Formula, Space group, System, Functional, Remark, Work function [eV]
Ta4Ru, I4/m, "(110) surface plane, 5.1-Å-thick slab", MGGAC, -, 4.21
V3C, Pnma, "(010) surface, 9.8 Å film", GGA-PBEsol, -, 4.02
Co2Pt3, I4/mmm, "(110) surface plane, 5.7-Å-thick slab", HSE, -, 5.04
Sr2PdAuIn4, Amm2, "(010) surface plane, 4.6-Å-thick slab", GGA-PBEsol, -, 3.38
Ni6SnSe2, I4mm, "(100) surface plane, 7.3-Å-thick slab", SOGGA, -, 4.59
CaNbRh2, -, "(110) film, about 9 Å thick (on the ordered crystal's own axes), with Sr for the outermost Ca", HSE, -, 3.19
MnFe3Co3, R3m, "(11-20) surface plane, 6.1-Å-thick slab", r²SCAN, doubtful, 4.02
WMo2Cr, P4mm, "(110) surface plane, 6.5-Å-thick slab", r²SCAN, -, 4.78
Nb7S12, C2/m, "sheet, 1 layer", LDA, -, 6.24
BaRuV2O8, P-3m1, "(10-10) surface plane, 9.5-Å-thick slab", r²SCAN, -, 4.64
Ni3Sn2Sb2, Cm, "(010) surface plane, 10.1-Å-thick slab", r²SCAN, -, 4.62
Fe2Ni5, C2/c, "(100) surface plane, 10.9-Å-thick slab", LDA, -, 4.33
WMoTe4, Pmn21, "2D slab, 2-layer slab", rev-vdW-DF2, -, 4.69
CaLa2Ir, -, "film with its surfaces parallel to the (11-20) planes, thickness: approx. 8 Å, indexing: ordered cell, substitution: Y for outermost Ca", HSE, -, 2.88
Sc2HfZn6, P6/mmm, "(10-10) surface plane, 6.4-Å-thick slab", optB88-vdW, -, 4.29
Ca2RhN2, I4/mmm, "(001) surface plane, 12.2-Å-thick slab", optB88-vdW, -, 2.83